Formula & Case & Theory & Remark & Isotropic hyperfine coupling constant of ¹⁷⁷Hf [MHz] & ¹⁷⁷Hf anisotropic hyperfine parameter b (A∥ = a + 2b) [MHz] \\
\hline
m-HfO$_2$ & point defect Os$_\text{Hf}$, charge 0, spin 1, about C1 symmetry, nucleus: Hf with 7 O at 2.04 to 2.22 Å, 3.17 Å from the atom with the most spin & r2SCAN on HSE06 geometries & hardly checked against measurements for such a metal; the isotropic part lacks core polarization & 11.7 & 0.47 \\